## VCa2N3 (C2/c), biaxial ε_∥ = +1.5%, (001) plane
DFT (PBEsol) results
total (electronic + ionic) dielectric constant: 18.0

## AlGa3N4 (P3m1), ε_[0001] = -0.75%, uniaxial
DFT (PBE) results
total (electronic + ionic) dielectric constant: 10.2

## Cs2O (R-3m), -2% biaxial strain in the (0001) plane
DFT (PBE) results
remark: doubtful
total (electronic + ionic) dielectric constant: 11.9

## ZnTe (F-43m), biaxial ε_∥ = -3%, (110) plane
DFT (PBE) results
remark: doubtful
total (electronic + ionic) dielectric constant: 11.6
measured: unstrained ZnTe (cubic, F-43m): static permittivity = 10.4 (300 K)

## TiZrBa2O6 (P4mm), biaxial ε_∥ = -1.5%, (001) plane
DFT (PBEsol) results
total (electronic + ionic) dielectric constant: 40.3

## ScLiS2 (R-3m), biaxial ε_∥ = -2%, (0001) plane
DFT (PBEsol) results
total (electronic + ionic) dielectric constant: 18.6

## GaAlN2 (P3m1)
DFT (PBEsol) results
total (electronic + ionic) dielectric constant: 9.4

## ZnMgO2 (P3m1), biaxial ε_∥ = +1%, (10-10) plane
DFT (PBE) results
total (electronic + ionic) dielectric constant: 8.0

## zinc-blende AlAs, -4.5% biaxial strain in (001), no Poisson relaxation
DFT (PBE) results
total (electronic + ionic) dielectric constant: 10.8
measured: unstrained AlAs (zincblende, F-43m): static permittivity = 10.1 (300 K)

## SnHf2GeO8 (Cmmm), biaxial ε_∥ = +0.5%, (001) plane
DFT (PBEsol) results
total (electronic + ionic) dielectric constant: 19.1

## ZnMg3O4 (Pmmm), ε_[100] = -2%, uniaxial
DFT (PBEsol) results
total (electronic + ionic) dielectric constant: 12.3

## PbCl2 (P4_2/mnm)
DFT (PBE) results
total (electronic + ionic) dielectric constant: 20.4
measured: PbCl2 (C23, Pnma): static permittivity = 33.5 (at 5 MHz)

## CdMgSSe (Pmm2), biaxial ε_∥ = -3%, (001) plane
DFT (PBEsol) results
total (electronic + ionic) dielectric constant: 8.3

## Cs2RbF3 (I4/mmm), +2.4% biaxial strain in the (110) plane, other dimensions held
DFT (PBE) results
total (electronic + ionic) dielectric constant: 14.8

## rhombohedral BaTiO3 (R3m), +3% biaxial strain in the (0001) plane
DFT (PBEsol) results
total (electronic + ionic) dielectric constant: 34.9
measured: unstrained BaTiO3 (trigonal perovskite, R3m): static permittivity = 500 (173 to 203 K, approximate, below 100 MHz)

## Ga4P3As (Amm2), +1.5% uniaxial strain along [100]
DFT (PBEsol) results
remark: doubtful
total (electronic + ionic) dielectric constant: 13.4

## Mo3WS8 (Cm), ε_[001] = +1%, uniaxial
PBE+D3(BJ) results
total (electronic + ionic) dielectric constant: 13.0

## NaNCO (R3m), ε_[0001] = +0.8%, uniaxial
DFT (PBE) results
total (electronic + ionic) dielectric constant: 4.7

## InScN2 (R-3m)
DFT (LDA) results
total (electronic + ionic) dielectric constant: 40.6

## WN2 (P-6m2), ε_[1-100] = +2%, uniaxial
DFT (r2SCAN) results
total (electronic + ionic) dielectric constant: 13.4

## β-Ge3N4
DFT (PBE) results
total (electronic + ionic) dielectric constant: 10.3
measured: Ge3N4 (phase not stated): static permittivity = 6.5 (film)

## Al3NO3 (R-3m)
DFT (PBEsol) results
total (electronic + ionic) dielectric constant: 10.4

## zinc-blende BP (F-43m)
PBE+D3(BJ) results
total (electronic + ionic) dielectric constant: 9.3
measured: static permittivity = 11 (zincblende, 300 K)

## ferruccite (NaBF4) (Cmcm), +1.2% [010]/[001] shear strain
DFT (PBEsol) results
total (electronic + ionic) dielectric constant: 4.7